Compound  Symmetry  System  Method  Result  observed
VNiP  No. 189  spin-unpolarized  DFT-r2SCAN  density 6.79 g/cm³; cohesive energy 5.03 eV/atom; states at Fermi level 0.717 per eV per atom  -
double perovskite Ba₂InUO₆  -  -  r²SCAN+U  density 7.58 g/cm³; energy above competing phases 6 meV/atom  -
V5Mn2Sn  I4/mmm  -  DFT-r2SCAN  density 6.68 g/cm³; energy above competing phases 132 meV/atom; cohesive energy 4.19 eV/atom; states at Fermi level 0.69 per eV per atom  -
sodium nickel oxide (NaNiO₂)  No. 59  -  DFT-r2SCAN  density 4.81 g/cm³; energy above competing phases 8 meV/atom; cohesive energy 4.25 eV/atom  NaNiO2 (monoclinic low-temperature form, C2/m): density = 4.72 g/cm³
CeTiB4  P6/mmm  -  DFT-r2SCAN  density 6.20 g/cm³; cohesive energy 6.40 eV/atom; states at Fermi level 0.394 per eV per atom  -
Cs3TaTe4  Cmc21  -  DFT-PBE  density 4.46 g/cm³; cohesive energy 3.33 eV/atom  -
Fe2O3  Pnma  -  r²SCAN+U  density 4.79 g/cm³; energy above competing phases 46 meV/atom  Fe2O3 (hexagonal, R-3c): density = 5.24 g/cm³
silver metavanadate (AgVO₃)  No. 155  -  DFT-PBE  density 2.31 g/cm³; energy above competing phases 24 meV/atom; cohesive energy 5.13 eV/atom  AgVO3 (orthorhombic): density = 5200 kg/m³